Calculated properties

PBEsol gives a 2D slab of VOBr (vanadium(III) oxybromide) (biaxial in-plane strain ε = +4%) an average distance from each atom to its closest neighbor of 2.184 Å, a thickness excluding van der Waals radii of 5.050 Å, a shortest V–neighbor distance in the first coordination shell of 2.017 Å and a first-shell V bond distance (max.) of 2.084 Å.
PBE predicts that a sheet of WSeTe (+1.6% biaxial strain in its plane) has an average distance from each atom to its closest neighbor of 2.631 Å, a thickness excluding van der Waals radii of 3.458 Å, a shortest Te–neighbor distance in the first coordination shell of 2.737 Å and a first-shell Te bond distance (max.) of 2.737 Å.
PBEsol gives Nb2 O10 Zr3 [#12] (-2.4% [100] uniaxial strain, lateral dimensions fixed) an average distance from each atom to its closest neighbor of 2.128 Å, a shortest O–neighbor distance in the first coordination shell of 2.103 Å and a first-shell O bond distance (max.) of 2.552 Å.
PBEsol predicts that IrPtNi6Si8 [Pm] (+2.4% biaxial strain in the (001) plane, other dimensions held) has an average distance from each atom to its closest neighbor of 2.322 Å, a shortest Pt–neighbor distance in the first coordination shell of 2.385 Å and a first-shell Pt bond distance (max.) of 2.808 Å.
PBEsol predicts that alumotantite (aluminum tantalate) (biaxially strained by +1% in the (010) plane, cell otherwise fixed) has an average distance from each atom to its closest neighbor of 1.906 Å, a shortest Ta–neighbor distance in the first coordination shell of 1.928 Å and a first-shell Ta bond distance (max.) of 2.082 Å.
PBEsol predicts that Mo5 N6 W1 [#12] (+3% [001] uniaxial strain, lateral dimensions fixed) has an average distance from each atom to its closest neighbor of 2.182 Å, a shortest W–neighbor distance in the first coordination shell of 2.176 Å and a first-shell W bond distance (max.) of 2.179 Å.
PBE gives Hf2 O8 Si1 Sn1 [#119] (biaxially strained by +2% in the (100) plane, cell otherwise fixed) an average distance from each atom to its closest neighbor of 1.871 Å, a shortest Hf–neighbor distance in the first coordination shell of 2.087 Å and a first-shell Hf bond distance (max.) of 2.291 Å.
PBEsol gives Cu3 Se2 Te1 [#156] (biaxially strained by +3% in the (0001) plane, cell otherwise fixed) an average distance from each atom to its closest neighbor of 2.461 Å, a shortest Te–neighbor distance in the first coordination shell of 2.538 Å and a first-shell Te bond distance (max.) of 2.649 Å.
PBE+D3(BJ) gives Bi1 Cu1 Se2 [#59] (biaxially strained by +2.4% in the (010) plane, cell otherwise fixed) an average distance from each atom to its closest neighbor of 2.715 Å, a shortest Bi–neighbor distance in the first coordination shell of 3.003 Å and a first-shell Bi bond distance (max.) of 3.120 Å.
PBEsol gives Hf2 Nb1 Si4 Ti1 [#47] (biaxially strained by +1.6% in the (100) plane, cell otherwise fixed) an average distance from each atom to its closest neighbor of 2.640 Å, a shortest Si–neighbor distance in the first coordination shell of 2.599 Å and a first-shell Si bond distance (max.) of 3.062 Å.
PBE predicts that Pt4GeSi3 [Pm] (+1% uniaxial strain along [010], other dimensions held) has an average distance from each atom to its closest neighbor of 2.447 Å, a shortest Pt–neighbor distance in the first coordination shell of 2.417 Å and a first-shell Pt bond distance (max.) of 3.050 Å.
PBEsol predicts that a 2D slab of S2 Se2 V1 Zr1 has an average distance from each atom to its closest neighbor of 2.448 Å, a thickness excluding van der Waals radii of 3.173 Å, an a-axis length of 3.463 Å, a cell parameter along the b axis of 6.011 Å and a mean distance between the zirconium site and the 6 closest atoms of 2.562 Å.